First-principles data

non-crystalline In-Zn oxide of metal composition In:Zn = 1:2, O atom (bonded to 2 In and 2 Zn at 1.99 to 2.29 Å), defect-free quenched configuration #6 by LAK on r2SCAN geometries (remark: such values missed their lab check; a learned potential made the glass; the sign means little, as η is near 1) → ¹⁷O NMR quadrupolar coupling parameter C_Q -0.68 MHz
amorphous Ga-Zn oxide (Ga:Zn = 5:1), O atom (neighbours Ga at 1.82 Å (which has 4 O), Zn at 1.95 Å (4 O), Ga at 2.01 Å (4 O); 2.88 Å from the defect) at an O vacancy (charge 0; the missing O was bonded to 3 Ga; nearest metals Ga at 1.5 Å, Ga at 1.5 Å, Ga at 2.0 Å, Ga at 3.2 Å and Zn at 3.3 Å) by r²SCAN (remark: such values missed their lab check; a learned potential made the glass) → ¹⁷O NMR quadrupolar coupling parameter C_Q 4.83 MHz, η_Q 0.49
amorphous indium gallium zinc oxide with an atomic ratio of In:Ga:Zn = 2:3:1, O atom (of a hydroxyl; neighbours Zn at 1.94 Å (which has 5 O), In at 2.05 Å (6 O), In at 2.52 Å (6 O); H at 1.004 Å; 1.0 Å from the defect) at interstitial H (charge -1; as a hydroxyl; nearest metals Ga at 2.3 Å, Zn at 2.5 Å, In at 2.6 Å, Ga at 3.1 Å and In at 3.1 Å) by LAK on r2SCAN geometries (remark: such values missed their lab check; a learned potential made the glass; metals trap two of the electrons, and in HSE06 such forms are almost never as stable as charge +1; includes a lasting rearrangement of the glass; the sign means little, as η is near 1) → ¹⁷O NMR quadrupolar coupling parameter C_Q -5.10 MHz, η_Q 0.81
non-crystalline Ga-Zn oxide of metal composition Ga:Zn = 2:1, O atom (bonded to 3 Ga; 3.33 Å from the defect) at interstitial H (charge +1; as a hydroxyl; nearest metals Ga at 2.3 Å, Ga at 2.5 Å, Ga at 2.5 Å, Ga at 2.7 Å and Zn at 2.8 Å) by LAK on r2SCAN geometries (remark: such values missed their lab check; a learned potential made the glass; includes a lasting rearrangement of the glass) → ¹⁷O NMR quadrupolar coupling parameter C_Q 5.13 MHz
non-crystalline Ga-Zn oxide of metal composition Ga:Zn = 1:1, O atom (bonded to 2 Ga and 1 Zn; 2.90 Å from the defect) at an O vacancy (charge +2; the missing O was bonded to 2 Ga and 1 Zn; nearest metals Zn at 2.5 Å, Ga at 2.9 Å, Ga at 2.9 Å, Zn at 2.9 Å and Ga at 3.1 Å) by HSE06 on r2SCAN geometries (remark: such values missed their lab check; a learned potential made the glass; includes a lasting rearrangement of the glass) → ¹⁷O NMR quadrupolar coupling parameter C_Q 4.81 MHz
amorphous indium gallium zinc oxide with an atomic ratio of In:Ga:Zn = 3:2:1, O atom (bonded to 1 In and 2 Ga; to 2 In and 2 Ga without the defect; 2.54 Å from the defect) at an O vacancy (charge +2; the missing O was bonded to 1 In, 1 Ga and 2 Zn; nearest metals In at 2.2 Å, Zn at 2.3 Å, Ga at 2.5 Å, Zn at 2.6 Å and In at 3.6 Å) by HSE06 on r2SCAN geometries (remark: such values missed their lab check; a learned potential made the glass; includes a lasting rearrangement of the glass) → ¹⁷O NMR quadrupolar coupling parameter C_Q 6.34 MHz